Calculated properties

PBEsol gives Hf_Zr (next to 2 C and 4 N) in Zr2CN (P4/mmm) (1 out of 16) a unit-cell edge length a of 3.259 angstrom, a c of 4.602 angstrom, an average of the 6 shortest interatomic distances from the doping site of 2.282 angstrom and an atomic volume change ΔΩ/Ω0 of -0.217 %.
PBE0@PBE predicts that an atomically thin sheet of diarsenic tritelluride (C2/m) (3 layers thick) has an ionization potential (IP) of 5.29 eV.
PBE predicts that a (001) surface slab of titanium monosilicide (thickness of about 10 Å, with substitution of the outermost Si by Sn) has a net magnetization of 0.12 μ_B/atom.
r2SCAN+D3(BJ) gives Bi3Sb3Se4Te5 (P1) a unit-cell edge length a of 4.221 angstrom, a lattice constant b of 10.50 angstrom and a c of 11.17 angstrom.
HSE06@PBE gives a sheet of SnGeSb4Te8 (C2/m) (2 layers) a computed energy gap of 0.59 eV.
r2SCAN+D3(BJ)-ATM gives Sc_Ta in TaW2Si6 (C2/m) (1 out of 5) a substitution energy E_sub of 0.83 eV.
PBEsol gives a (111) slab of 3C-metallic silver (4.7 Å thick film) (remark: doubtful) a density of states N(E) averaged over approximately EF ± 0.2 eV of 0.296 states/eV per atom.
LDA predicts that the (010) surface of CsI3 (Pnma) (17.0 Å film) has an ionization potential (IP) of 5.83 eV.
PBE gives Mn substituting for Co in Co2ZrSi2 (I4/mmm) (1 in 10) a density of states N(E) averaged over approximately EF ± 0.4 eV of 0.635 states/eV per atom.
PBEsol gives a (001) slab of manganese disulphide (Fd-3m) (4.7 Å thick film) an E_surf of 0.54 J m⁻².
PBEsol predicts that a (11-20) slab of CoPtCu (P3m1) (5.3 Å thick film) has an E_surf of 2.18 J m⁻².
LDA gives In4Ga4S3Se5 (Pm) a cell volume per atom of 25.0 A^3/atom.